Calculated properties

NaTlHPO3 in C2 / r²SCAN+rVV10 / mass density: 4.89 g/cm^3 / energy relative to competing phases: 26 meV per atom / crystal binding energy relative to isolated atoms: 4.28 eV per atom
BiScO4 in C2/c / r²SCAN / mass density: 7.35 g/cm^3 / energy relative to competing phases: 69 meV per atom / crystal binding energy relative to isolated atoms: 5.04 eV per atom
Li2Mg2Ga5Al in R3m / r²SCAN / mass density: 4.26 g/cm^3 / energy relative to competing phases: 12 meV per atom / crystal binding energy relative to isolated atoms: 2.66 eV per atom / electronic density of states at the Fermi level N(EF): 0.16 per eV per atom
In4V2O7 in P-3m1 / r²SCAN+rVV10 / mass density: 5.08 g/cm^3 / energy relative to competing phases: 184 meV per atom / crystal binding energy relative to isolated atoms: 4.94 eV per atom
Hf3Mo3BeAs2 in P-62m / GGA-PBEsol / mass density: 11.39 g/cm^3 / electronic density of states at the Fermi level N(EF): 1.01 per eV per atom
LaBiOS2 in P2_1/m / r²SCAN+rVV10 / mass density: 6.22 g/cm^3 / energy relative to competing phases: -6 meV per atom / crystal binding energy relative to isolated atoms: 5.14 eV per atom
Ca2ScAsS2 in I4/mmm / r²SCAN / mass density: 3.30 g/cm^3
LiGeSiAs3 in Cc / r²SCAN+rVV10 / mass density: 4.21 g/cm^3 / energy relative to competing phases: 41 meV per atom / crystal binding energy relative to isolated atoms: 3.51 eV per atom
YbHCl in P4/nmm / r²SCAN / mass density: 7.17 g/cm^3 / energy relative to competing phases: -28 meV per atom / crystal binding energy relative to isolated atoms: 3.58 eV per atom; vs experiment: density 6.875 g/cm³ (PbFCl type (matlockite), single crystal, X-ray density, single-crystal X-ray diffraction)
Re3B4C in P-6m2 / r²SCAN / mass density: 13.72 g/cm^3 / energy relative to competing phases: 36 meV per atom / crystal binding energy relative to isolated atoms: 7.20 eV per atom / electronic density of states at the Fermi level N(EF): 0.22 per eV per atom
KMg(CO3)F in P-6 / r²SCAN / mass density: 2.61 g/cm^3 / energy relative to competing phases: 16 meV per atom / crystal binding energy relative to isolated atoms: 5.24 eV per atom
ThNiSi2 in Cmcm / r²SCAN / mass density: 8.32 g/cm^3 / energy relative to competing phases: -46 meV per atom / crystal binding energy relative to isolated atoms: 5.85 eV per atom / electronic density of states at the Fermi level N(EF): 0.38 per eV per atom